First-principles data

r²SCAN, of the electrons alone gives Ga2O3 (space group Cmc21) a birefringence magnitude of 0.056 and a n of 1.744. In experiments on Ga2O3 (β, C2/m), the refractive index is 1.89. r²SCAN, of the electrons alone, at long wavelengths gives LiPF6 (space group P21/c) a birefringence magnitude of 0.001 and a n of 1.362.